| crystal | symmetry | functional | net magnetization [μB/atom] |
|---|---|---|---|
| Ti2Ni3Zn | P-3m1 | r²SCAN | 0.00 |
| Ba2CaYCo8O14 | P1 | r²SCAN+U | 0.00 |
| Cs3Ag2VCl9 | P-3m1 | r²SCAN+U+rVV10 | 0.00 |
| La4Co3Ni | Pmm2 | r²SCAN | 0.00 |